Calculated properties

HSE06 on r²SCAN geometries predicts that a metal with a share of the trapped electrons at interstitial H (charge -1; with two electrons trapped on metals) in amorphous In2O3 (a-In2O3) (remark: such values missed their lab check, which had only other elements; a learned potential made the glass; most sites may ionize in a larger cell; some sites aren't minima in HSE06; most sites include a lasting rearrangement of the glass; most sites are probably less stable than at charge +1) has a size of the quadrupole coupling C_Q of ¹¹⁵In (mean over 63 sites where that is In) of 242 MHz, a size of the quadrupole coupling C_Q of ¹¹⁵In (lowest of 63 sites where that is In) of 64 MHz, a size of the quadrupole coupling C_Q of ¹¹⁵In (highest of 63 sites where that is In) of 467 MHz, a scatter (1σ) of the size of the quadrupole coupling C_Q of ¹¹⁵In (over 63 sites where that is In) of 85 MHz, a size of the quadrupole coupling C_Q of ¹¹⁵In (mean over the 10 sites where it's bonded to 3 O) of 328 MHz and a size of the quadrupole coupling C_Q of ¹¹⁵In (mean over the 41 sites where it's bonded to 4 O) of 235 MHz. HSE06-D3(BJ)//r²SCAN+rVV10 with a CCSD(T) cluster correction gives the etch step (*N)SiF3 + H2O(g) → *NH + SiF3(OH)(g) (H2O breaking the last Si-N back bond; once the site has reacted with 2 HF; the site also has a dative bond to *NH2) on NH2/NH-terminated β-Si3N4(10-10) (4.5 NH2/nm², 4.5 NH/nm²) (1.32 nm² cell) (remark: not checked against measurements) an adsorption energy before reaction (negative if bound) of -0.60 eV and a reaction energy (from the separated reactants to the separated products) of -0.08 eV.